Calculated properties

Within HSE06 ΔSCF on r²SCAN+rVV10 geometries, a Sb atom (in ClSb; bonded to Cl, and to 2 O of the surface) of the adsorbed product of the step O-H* + O-SbCl2* → (O)2SbCl* + HCl (earlier: SbCl3 binds at O-H and loses Cl as HCl) on a-SiO2 (4.1 OH/nm²) (coverage 0.69 per nm²) (remark: its lab check passed, but had no case like this; one small patch, and a learned potential made the glass; the surface is metastable, as it has a lower form; its calibration, in a metal, may not carry over; the product may have lower forms; less sure, as electrons probably drifted into a level that the hole pulls down) is found to have a binding energy Eb of the antimony 3d5/2 level with respect to the vacuum level of the surface without adsorbates (calibrated to one measured line) of 537.12 eV.